DFT results

We ran DFT (r2SCAN) on GaCoFe14 (Cmmm) and found that its partial DOS of Fe 3d states at EF per eV and Fe atom is 0.41, its partial DOS of Co 3d states at EF per eV and Co atom is 0.16, its partial DOS of Ga 4s states at EF per eV and Ga atom is 0.053 and its partial DOS of Ga 4p states at EF per eV and Ga atom is 0.22. When Al4Zn (I4/m) is calculated with DFT (r2SCAN), the lightness in the CIE L*a*b* color space is 95, the a* value is -1, the b* is -1 and the C*ab is 2. We ran r2SCAN+rVV10 on Ca4SbNSe (Cmcm) and found that its EFG tensor eigenvalue Vzz for Sb is -7.72 ×10²¹ V/m², its electric field gradient asymmetry η at the antimony nucleus is 0.20, its magnitude of CQ(Sb) is 101 MHz, its highest nuclear quadrupole resonance frequency of antimony is 30.2 MHz, its EFG tensor eigenvalue Vzz for N is 1.84 ×10²¹ V/m² and its electric field gradient asymmetry η at the nitrogen nucleus is 0.00. We ran r2SCAN+rVV10 on RbSrTaS4 (P21/m) and found that its Bader volume averaged over Rb sites is 28.5 Å^3, its Bader volume averaged over Sr sites is 19.3 Å^3, its Bader volume averaged over Ta sites is 14.2 Å^3 and its Bader volume averaged over S sites is 35.5 Å^3. We ran r2SCAN shifted to the HSE06 gap on Mo3U3Cs4O20 (P1) and found that its threshold energy for direct absorption of 1 per micrometer is 4.20 eV, its computed blueshift of the absorption onset from the bandgap is 0.01 eV, its threshold energy for direct absorption of 10 per micrometer is 4.68 eV, its direct-transition absorption coefficient α(589 nm) is 0.00 per μm and its ideal solar cell efficiency for a 0.5 μm thick absorber with direct absorption only is 0.0 %. When Al9Pt2Ca (I41/amd) is calculated with DFT (r2SCAN), the reflectance at 450 nm is 63 %, the reflectance at 550 nm is 65 %, the reflectance at 633 nm is 67 % and the reflectance at 650 nm is 68 %. When RhFe7N2 (Fm-3m) is calculated with r2SCAN+SOC, the m_orb(Rh) for M ∥ a is 0.070 μB and the m_orb(N) for M ∥ a is 0.003 μB. When AgIrLa2C (P4/mmm) is calculated with DFT (r2SCAN) (remark: metallic, and in good metals electrons carry most of the heat), the K/G is 2.32, the longitudinal elastic wave velocity (vl) is 4.29 km/s, the transverse elastic wave velocity vt is 2.24 km/s, the average elastic wave velocity vm is 2.51 km/s, the Debye temperature θD is 265 K and the glass limit of κ_lat is 0.61 W/(m·K). We ran r2SCAN+rVV10 on La2SrBaSe4 (P2/m) and found that its centroid of the occupied Se 4p PDOS (EF = 0) is -4.14 eV. When antiperovskite CuCo3N is calculated with DFT (r2SCAN), the lightness in the CIE L*a*b* color space is 78, the a* value is -3, the b* is 6 and the C*ab is 7. When Zr2CuAl3 (P63/mmc) is calculated with DFT (r2SCAN), the partial DOS of Zr 4d states at EF per eV and Zr atom is 0.96, the partial DOS of Cu 3d states at EF per eV and Cu atom is 0.12 and the partial DOS of Al 3p states at EF per eV and Al atom is 0.17. When CuBaAs (P63/mmc) is calculated with r2SCAN+rVV10, the EFG tensor eigenvalue Vzz for Ba is -7.12 ×10²¹ V/m², the electric field gradient asymmetry η at the barium nucleus is 0.00, the magnitude of CQ(Ba) is 40.6 MHz, the highest nuclear quadrupole resonance frequency of barium is 20.3 MHz, the EFG tensor eigenvalue Vzz for Cu is 11.3 ×10²¹ V/m² and the electric field gradient asymmetry η at the copper nucleus is 0.00.